Simulation summary

Crystal	System	Theory	Remark	Shortest O–Hf bond [Å]	Longest O-Hf bond distance [Å]	Surface–adsorbate O–C bond length [Å]
hydroxylated (-111) face of monoclinic-phase HfO2 bearing 2.3 terminal and 2.3 bridging OH groups per square nanometer	surface O atom (bonded to 2 Hf, and to C of the adsorbate; 0.8 Å below the adsorbate-free surface's top heavy atom) beside intact adsorbed C2H2, surface coverage 0.76 nm⁻²	r²SCAN+rVV10	a bond of the surface opens	2.15	2.19	1.41